Calculated properties

Formula & Space group & Method & Result \\
\hline
Ba3Ag2Sn4 & C2/m & r²SCAN & ρλ figure of merit along the worst transport axis 86.3 ×10⁻¹⁶ Ω m² \\
TiRuRhIr intermetallic & Pmmm, orthorhombic & r²SCAN & plasma frequency 6.65 eV; Fermi velocity v$_{F}$ (rms) 4.77 ×10⁵ m/s; λ × ρ$_{0}$ 5.91 ×10⁻¹⁶ Ω m²; plasma frequency along the direction where it is lowest 6.33 eV; maximum plasma frequency 6.85 eV; product of resistivity and electron mean free path along the most favourable axis 5.52 ×10⁻¹⁶ Ω m² \\